monoclinic hafnia (P21/c, no. 14), Zr-on-Hf substitution complexed with a Sn-on-Hf substitution, charge -1, spin 1/2, about C1 symmetry, nucleus: Hf with 7 O at 2.06 to 2.23 Å, 4.0 Å from the atom with the most spin by hybrid DFT (HSE06) (remark: this charge is never the stable one; the isotropic part lacks core polarization) → principal ¹⁷⁷Hf hyperfine value (smallest in size) 6.06 MHz, principal ¹⁷⁷Hf hyperfine value (middle in size) 6.43 MHz, principal ¹⁷⁷Hf hyperfine value (largest in size) 8.61 MHz